Q: What does G0W0@r2SCAN + r2SCAN relaxation energies give for the point defect Cd_C in silicon carbodiimide nitride (space group Aea2, #41) (remark: the host's gap may be too narrow; not converged with the cell's size; not checked against measurements)?
A: The transition level above valence band (+2/0) is 1.70 eV.

Task: estimate the r2SCAN meta-GGA result for Fe on Ga's site next to interstitial N in wurtzite GaN (space group P63mc) (net spin 4 μB at charge +2 and 3 μB at charge +1) (remark: the spin is unsure; may be a broken-symmetry spin state; one charge would lose its carrier to a band; this method missed its lab check).
Answer: transition level above valence band (+2/+1) -0.24 eV and transition level below conduction band (+2/+1) 2.61 eV

Q: What does HSE06 hybrid DFT give for the point defect Al_i in 2H-molybdenum disulfide (remark: a charge may not be stable; a lower state may be missing; this method missed its lab check)?
A: The transition level above valence band (+3/+2) is 0.12 eV.

Task: estimate the G0W0@r2SCAN + r2SCAN+rVV10 relaxation energies result for the point defect Pd_Ge in cristobalite-like germanium diselenide (space group I-42d, #122) (remark: less sure for a partly filled d or f shell; a charge may not be stable; not converged with the cell's size; not checked against measurements).
Answer: transition level above valence band (-2/-3) 2.48 eV

Q: What does DD-RSH-CAM give for the point defect W_Al in luzonite Ga3AlAs4 (ordered phase of the alloy) (remark: spin-orbit coupling matters here, and is left out; less sure for a partly filled d or f shell)?
A: The transition level above valence band (+1/0) is 1.09 eV, the transition level below conduction band (+1/0) is 0.80 eV, the transition level above valence band (0/-1) is 1.49 eV and the transition level below conduction band (0/-1) is 0.41 eV.

Task: estimate the HSE06 hybrid DFT result for the (V_Al–O_As) defect complex in B3 aluminum arsenide (lowest-energy configuration for each charge state) (remark: the spin is unsure; not checked against measurements).
Answer: transition level above valence band (0/-1) 0.71 eV, pressure coefficient of the transition level's height above the valence band (0/-1) -10 meV/GPa and pressure coefficient of the transition level's depth below the conduction band (0/-1) -11 meV/GPa

Q: What does G0W0@r2SCAN + r2SCAN relaxation energies give for the point defect C_O in Mg1 O2 Zn1 (space group Pmc2_1, #26) (ordered alloy, 2a site coordinated by 2 Mg and 2 Zn at an average distance of 1.98 Å) (remark: an unsure finite-size correction; a charge may not be stable; the host's gap may be too narrow; the carriers probably lie mostly on the host's atoms; not converged with the cell's size; not checked against measurements)?
A: The transition level above valence band (+4/+3) is 2.06 eV and the transition level above valence band (+3/+2) is 2.09 eV.

Q: What does DD-RSH-CAM give for the point defect Pb_Zr in HZO (space group P2_1, #4) (ordered phase of the alloy) (remark: spin-orbit coupling matters here, and is left out)?
A: The transition level above valence band (0/-2) is 3.72 eV and the transition level below conduction band (0/-2) is 3.00 eV.

Task: estimate the HSE06 + a hydrogenic model with r2SCAN's band mass result for the point defect K_i in 2H-molybdenum diselenide (remark: a lower state may be missing; this method missed its lab check).
Answer: transition level above valence band (+1/0) 1.36 eV and transition level below conduction band (+1/0) 0.05 eV

Q: What does HSE06 hybrid DFT give for a vanadium atom occupying a silicon lattice site next to a gallium atom occupying a silicon lattice site in 4H-silicon carbide (on a hexagonal Si lattice site and a quasi-cubic Si lattice site, respectively, total spin moment 1 μB in the -1 charge state and 2 μB in the -2 charge state) (remark: the pair isn't bound at some charges)?
A: The transition level above valence band (-1/-2) is 2.57 eV and the transition level below conduction band (-1/-2) is 0.57 eV.

Task: estimate the r2SCAN meta-GGA result for the point defect Zn_C in carbon (space group Fd-3m, #227) (total magnetization (μB): 3 for q = +1, 2 for q = 0) (remark: the spin is unsure; this method missed its lab check).
Answer: transition level above valence band (+1/0) 0.56 eV and transition level below conduction band (+1/0) 3.80 eV

Task: estimate the r2SCAN+rVV10 on r2SCAN geometries result for an additional strontium atom in the amorphous Si2N2O matrix (average of the lowest-energy sites of the cells) (remark: not checked against measurements; a learned potential made the glass; the guest binds to a flaw of the glass in some cells).
Answer: transition level above valence band (+2/0) 1.70 eV

Task: estimate the HISS result for the point defect S_O in α-quartz germanium dioxide (spin state with total moment 0 μB for defect charge +2 and 1 μB for defect charge +1, metastable form of the defect at charge +2) (remark: the same atoms are lower as another defect; this method missed its lab check).
Answer: transition level above valence band (+2/+1) 1.63 eV and transition level below conduction band (+2/+1) 5.29 eV

Task: estimate the HISS result for B on Si's site next to interstitial C in diamond cubic Si (space group Fd-3m) (net spin 0 μB at charge +1 and 1 μB at charge 0) (remark: this method missed its lab check).
Answer: transition level above valence band (+1/0) 0.26 eV and transition level below conduction band (+1/0) 1.16 eV

Q: What does r2SCAN+rVV10 on r2SCAN geometries give for an additional titanium atom in the amorphous Al3O3N matrix (average of the lowest-energy sites of the cells) (remark: not checked against measurements; a learned potential made the glass; charge or spin leaves the guest in some cells)?
A: The transition level above valence band (+2/+1) is 2.59 eV and the transition level above valence band (+1/0) is 3.05 eV.

Q: What does HSE06 + a hydrogenic model with r2SCAN's band mass give for the point defect Cu_i in Al1 Ga1 Sb2 (space group P-4m2, #115) (ordered phase of the alloy) (remark: a lower state may be missing; spin-orbit coupling matters here, and is left out; not converged with the cell's size; less sure for a partly filled d or f shell; this method missed its lab check)?
A: The transition level above valence band (+1/0) is 1.08 eV and the transition level below conduction band (+1/0) is 0.01 eV.

Q: What does r2SCAN meta-GGA give for the (V_Si–F_O) defect complex in zircon (ZrSiO4) (lowest-energy configuration for each charge state) (remark: not checked against measurements)?
A: The transition level above valence band (0/-3) is 1.77 eV, the pressure coefficient of the transition level's height above the valence band (0/-3) is 14 meV/GPa and the pressure coefficient of the transition level's depth below the conduction band (0/-3) is 13 meV/GPa.

Q: What does DD-RSH-CAM give for the point defect Rh_Al in Al1 Ga3 P4 (space group P-43m, #215) (ordered phase of the alloy) (remark: less sure for a partly filled d or f shell; a charge may not be stable; a lower state may be missing)?
A: The transition level above valence band (+2/+1) is 0.15 eV and the transition level below conduction band (+2/+1) is 2.23 eV.

Task: estimate the HISS result for the point defect Cu_La in hexagonal lanthanum oxide (total magnetization (μB): 2 for q = +2, 1 for q = +1) (remark: it has rearranged away from the named sites; the same atoms are lower as another defect; the host itself traps this carrier about as well; this method missed its lab check).
Answer: transition level above valence band (+2/+1) 1.09 eV and transition level below conduction band (+2/+1) 4.81 eV

Task: estimate the HSE06 hybrid DFT result for the point defect Rh_Ga in corundum-type gallium oxide (remark: less sure for a partly filled d or f shell; the host's gap may be too narrow).
Answer: transition level above valence band (+2/+1) 0.72 eV, transition level below conduction band (+2/+1) 3.92 eV, transition level above valence band (+1/0) 1.62 eV and transition level below conduction band (+1/0) 3.01 eV

Q: What does DD-r2SCAN give for the point defect Pt_Mg in rock salt magnesium oxide (total magnetization (μB): 0 for q = +2, 1 for q = +1)?
A: The transition level above valence band (+2/+1) is 3.61 eV and the transition level below conduction band (+2/+1) is 5.02 eV.

Task: estimate the r2SCAN meta-GGA result for the (Hf_Si–Ge_Si) defect complex in beta-silicon nitride (space group P6_3/m, #176) (lowest-energy configuration for each charge state) (remark: the pair may not be bound; its two charges lie on unlike sites or axes; not checked against measurements).
Answer: transition level above valence band (0/-2) 3.68 eV, pressure coefficient of the transition level's height above the valence band (0/-2) 1 meV/GPa and pressure coefficient of the transition level's depth below the conduction band (0/-2) 13 meV/GPa

Task: estimate the G0W0@r2SCAN + r2SCAN relaxation energies result for interstitial Pd in GaAl7N8 (space group Cm) (an ordered alloy) (remark: a lower state may be missing; not converged with the cell's size; less sure for a partly filled d or f shell; the host's gap may be too narrow; not checked against measurements).
Answer: transition level above valence band (+1/0) 2.13 eV and transition level above valence band (0/-1) 5.09 eV

Q: What does r2SCAN meta-GGA give for the (H_i–Ga_Al) defect complex in corundum (alumina) (total magnetization (μB): 0 for q = -1, 1 for q = -2) (remark: this method missed its lab check)?
A: The transition level above valence band (-1/-2) is 7.03 eV and the transition level below conduction band (-1/-2) is 0.12 eV.

Task: estimate the G0W0@r2SCAN + r2SCAN relaxation energies result for the point defect K_Te in paratellurite (tellurium dioxide) (remark: the host's gap may be too narrow; the carriers probably lie mostly on the host's atoms; not converged with the cell's size; not checked against measurements).
Answer: transition level above valence band (-1/-3) 1.72 eV

Q: What does HSE06 hybrid DFT give for the point defect C_N in disilicon dinitride oxide (space group Cmc2_1, #36) (total magnetization (μB): 1 for q = 0, 0 for q = -1)?
A: The transition level above valence band (0/-1) is 2.66 eV and the transition level below conduction band (0/-1) is 3.93 eV.

Task: estimate the DD-RSH-CAM result for the point defect Pd_W in tungsten trioxide (space group P2_1/c, #14) (remark: less sure for a partly filled d or f shell; a charge may not be stable).
Answer: transition level above valence band (-1/-2) 2.24 eV, transition level below conduction band (-1/-2) 1.62 eV, transition level above valence band (-2/-3) 2.47 eV and transition level below conduction band (-2/-3) 1.39 eV

Task: estimate the r2SCAN meta-GGA result for the (V_In–Mg_In) defect complex in bixbyite indium oxide (space group Ia-3, #206) (6-fold O-coordinated In site (mean distance 2.18 Å) and 6-fold O-coordinated In site (mean distance 2.19 Å), total magnetic moment 3 μB for q = +1 and 2 μB for q = 0) (remark: the same atoms are lower as another defect; this method missed its lab check).
Answer: transition level above valence band (+1/0) 0.25 eV and transition level below conduction band (+1/0) 1.42 eV

Q: What does HSE06 hybrid DFT give for a vacancy of Zn in ZnTe (space group F-43m) (net spin 1 μB at charge -1 and 0 μB at charge -2)?
A: The transition level above valence band (-1/-2) is 0.46 eV and the transition level below conduction band (-1/-2) is 1.79 eV.

Task: estimate the HSE06 on r2SCAN geometries result for W dissolved interstitially in a-Si:H with 10% H (average of the lowest-energy sites of the cells) (remark: not checked against measurements; a learned potential made the glass; charge or spin leaves the guest in some cells; an electronic state is unsure).
Answer: transition level above valence band (+2/+1) 0.18 eV

Task: estimate the HSE06 hybrid DFT result for the point defect Fe_Y in YAG (YAG) (remark: less sure for a partly filled d or f shell; the carriers may be the host's own; a charge may not be stable; the host's gap may be too narrow; this method missed its lab check).
Answer: transition level above valence band (+2/+1) 0.36 eV and transition level below conduction band (+2/+1) 5.93 eV

Task: estimate the r2SCAN+rVV10 with HSE06 band edges result for the point defect Co_Mg in Cd1 Mg3 Te4 (space group P-43m, #215) (ordered phase of the alloy) (remark: spin-orbit coupling matters here, and is left out; less sure for a partly filled d or f shell; the host's gap may be too narrow; this method missed its lab check).
Answer: transition level above valence band (0/-1) 2.15 eV and transition level below conduction band (0/-1) 0.60 eV